Task: estimate the MS-PBEl result for the (110) surface of PtSi (I4/mcm) (11.6 Å film).
Answer: DOS within ~0.2 eV of EF 0.249 states/eV per atom

Task: estimate the HSE06 result for a neutral missing chlorine atom in InMgCl₃ (Pm-3m, no. 221) (40-atom supercell, elemental reference states) (remark: doubtful: it includes the strain energy of another functional's geometry).
Answer: energy of formation 4.32 eV

Task: estimate the r²SCAN+rVV10 result for the (010) surface of Ni₁₂Co₅Fe (Cmmm, no. 65) (slab thickness = 10.5 Å) (remark: doubtful: it includes the strain energy of another functional's geometry).
Answer: surface energy σ 2.82 J m-2

Q: What does r2SCAN give for a selenium-for-mercury substitution in HgO (P3₂21, no. 154) (substituted fraction x = 1/12) (remark: doubtful: it includes the strain energy of another functional's geometry)?
A: The substitution energy E_sub is 0.95 eV.

Task: estimate the rVV10 result for Ni5AsTe2 (I4/mmm).
Answer: DOS within ~0.2 eV of EF 0.810 states/eV per atom, GH 19.01 GPa, Young's modulus (Voigt–Reuss–Hill average) 49.93 GPa, single-crystal elastic constant C11 100.7 GPa, single-crystal elastic constant C12 -10.73 GPa and single-crystal elastic constant C13 40.23 GPa

Q: What does PBEsol+DMFT give for the (110) surface of Ga₅FeRu₄ (P4/mmm, no. 123) (slab thickness = 4.2 Å)?
A: The largest screened d-shell local moment in the paramagnetic phase is 2.087 μ_B and the highest instantaneous on-site magnetic moment of the d electrons is 2.468 μ_B.

Q: What does r²SCAN+rVV10 give for the (010) surface of PtNiLa₂O₆ (P2₁/c, no. 14) (slab thickness = 11.3 Å)?
A: The calculated band gap is 0.37 eV.

Q: What does PBEsol give for a vanadium-for-iron substitution in L12 Pd₃Fe (substituted fraction x = 1/8)?
A: The substitution energy E_sub is -0.66 eV.

Q: What does OFR2 give for a (010) slab of GaNi₂P (≈8-Å-thick layer with the outermost P substituted by As, indices in the ordered crystal's lattice basis)?
A: The calculated band gap is 0.00 eV.

Q: What does GAM give for Al₂Pt₃Sc (P6₃/mmc, no. 194)?
A: The calculated band gap is 0.00 eV.

Task: estimate the HSE06 result for a copper-for-iridium substitution in IrZr₃ (C2, no. 5) (substituted fraction x = 1/8).
Answer: DOS within ~0.4 eV of EF 0.841 states/eV per atom

Task: estimate the HSE06 result for a neutral missing magnesium atom in Sc₆Mg₂C (Fm-3m, no. 225) (36-atom supercell, elemental reference states) (remark: doubtful: it includes the strain energy of another functional's geometry).
Answer: energy of formation 2.56 eV